Simulation summary

We ran rev-vdW-DF2 on Ru(cod)(CO)3 adsorbed on Ru(0001) precovered with 7.5 O per nm² (1.59 nm² cell, cod: 1,5-cyclooctadiene) (remark: a ligand is bound by another atom than usual) and found that its shortest Ru-Ru bond length at the adsorbate/surface interface is 2.84 Å, its shortest adsorbate-to-substrate C–Ru bond distance is 2.00 Å, its shortest adsorbate-to-substrate O–Ru bond distance is 2.17 Å, its longest ruthenium-carbon bond length in the adsorbate is 2.28 Å, its longest C–C bond in the adsorbed species is 1.54 Å and its longest ruthenium-oxygen bond length in the adsorbate is 2.39 Å.